Calculated properties

According to DFT (PBEsol), CaCl2 [Fm-3m] ((001)-plane biaxial strain: +3%) has an ε_s of 12.0. Experiment gives unstrained CaCl2 (deformed rutile, Pnnm) a static permittivity of 10.5. According to DFT (PBEsol), Hf3Ru3BiAsP [P-6] has an a-axis lattice constant of 6.670 Å, a c lattice constant of 3.892 Å, a crystal density of 12.78 g cm⁻³, a mean nearest-neighbour (NN) spacing of 2.546 Å, a d_min(P–first shell) of 2.417 Å and a longest P bond length in the first coordination shell of 2.657 Å.